Simulation summary

According to r2SCAN meta-GGA, CaInCo2Al8 (Cmmm) has a calculated band gap of 0.00 eV.